Formula & Symmetry & System & Theory & Remark & Change in formation energy at a hydrostatic volume change of -1.5% (charge +1, Fermi level at the valence band top) [meV] & Change in formation energy at a hydrostatic volume change of +1.5% (charge +1, Fermi level at the valence band top) [meV] & Change in formation energy at -2% biaxial strain in the (001) plane (charge +1, Fermi level at the valence band top) [meV] & Change in formation energy at +2% biaxial strain in the (001) plane (charge +1, Fermi level at the valence band top) [meV] & Change in formation energy at -1% strain under uniaxial stress along [100] in the most favourable orientation (charge +1, Fermi level at the valence band top) [meV] & Change in formation energy at +1% strain under uniaxial stress along [100] in the most favourable orientation (charge +1, Fermi level at the valence band top) [meV] \\
\hline
alpha-Al2O3 & R-3c & Ga on Al's site next to interstitial O, in its lowest form at each charge & HSE06 & the supercell may bias an open shell's anisotropy; not checked against measurements & 307 & -299 & 753 & -505 & 101 & -137 \\